[G0W0 from r2SCAN] Ag2BeSiS4 (I-4), start: r²SCAN: minimum direct G0W0 band gap (r2SCAN starting point) = 3.71 eV, energy difference between the lowest direct and fundamental quasiparticle gaps (G₀W₀, r²SCAN starting point) = 0.14 eV
[G0W0 from r2SCAN] CsZr2I9 (P2/c), start: r²SCAN: minimum direct G0W0 band gap (r2SCAN starting point) = 3.34 eV, energy difference between the lowest direct and fundamental quasiparticle gaps (G₀W₀, r²SCAN starting point) = 0.08 eV
[G0W0 from r2SCAN] Al2BiP (I-42d), start: r²SCAN: minimum direct G0W0 band gap (r2SCAN starting point) = 1.68 eV, energy difference between the lowest direct and fundamental quasiparticle gaps (G₀W₀, r²SCAN starting point) = 0.00 eV
[G0W0 from r2SCAN] K4Hf5O12 (P-3m1), start: r²SCAN: minimum direct G0W0 band gap (r2SCAN starting point) = 5.40 eV, energy difference between the lowest direct and fundamental quasiparticle gaps (G₀W₀, r²SCAN starting point) = 0.00 eV
[G0W0 from r2SCAN] t-ZrO2, start: r²SCAN: minimum direct G0W0 band gap (r2SCAN starting point) = 6.15 eV, energy difference between the lowest direct and fundamental quasiparticle gaps (G₀W₀, r²SCAN starting point) = 0.09 eV; vs measured: ZrO2 (tetragonal, P42/nmc): smallest direct gap = 5.87 eV (film, nanostructure, 5 nm layers in Al2O3 nanolaminate, Al2O3 absorption subtracted, optical transmission and reflection)